Computed values

Task: estimate the r²SCAN+D4 result for a (11-20) slab of CdZn2S3 (space group R3m, rhombohedral) (5.8 Å thick).
Answer: surface energy 0.6 J m-2

Q: What does optB88-vdW give for a neutral silver-site vacancy (VAg) (site 2 of 3) in Sr2Ag4ZnSn3 (space group P-4m2, tetragonal) (calculated in a cell of 30 atoms)?
A: The near-Fermi-level density of states (DOS, window half-width ≈ 0.4 eV) is 0.482 states/eV per atom.

Task: estimate the r2SCAN result for a (110) slab of Mg3BN3 (space group P4/mmm, tetragonal) (10.9 Å thick).
Answer: electron affinity χ 2.9 eV

Q: What does EAM (force field) give for a (110) slab of ordered MgZr0.5Ti0.5 (space group P4mm, tetragonal) (4.2 Å thick)?
A: The surface energy is 1.1 J m-2.

Task: estimate the HSE06 result for a (010) slab of BaO6Cl2 (space group Fdd2, orthorhombic) (6.7 Å thick).
Answer: electron affinity χ 1.1 eV

Task: estimate the HSE06 result for a 2D form of PdTeI2.
Answer: electron affinity χ 5.5 eV

Q: What does OFR2 give for a (101) slab of Zr4RuRh (space group P4/mmm, tetragonal) (15.6 Å thick)?
A: The work function Φ is 3.0 eV.

Q: What does PBEsol give for the (110) surface of RbUAuTe3 (space group Cmcm) (8.3 Å film)?
A: The total magnetic moment per atom is 0.3 Bohr magnetons per atom.